Computed values

With DFT (PBEsol), we obtain for Bi substituting for Se in ordered Hg₀.₅Zn₀.₅S₀.₇₅Se₀.₂₅ [Cm] (substitution level 1/4) (remark: doubtful) a net spin moment of the cell of 0.185 μB and a largest spin moment on one atom of 0.038 μB.
Calculations on a neutral B interstitial in CrPd4Au4 [I4/mmm] (27-atom cell) with r2SCAN-L (remark: not the ground state; doubtful) yield a net spin moment of the cell of 11.68 μB.
With DFT-LDA, we obtain for Br substituting for O in scheelite-type zirconium silicate (substitution level 1/16) a net spin moment of the cell of 0.997 μB and a largest spin moment on one atom of 0.458 μB.
With r2SCAN meta-GGA, we obtain for C substituting for S (site 3 of 3) in hexagonal gallium(III) sulfide (substitution level 1/18) a net spin moment of the cell of 2 μB.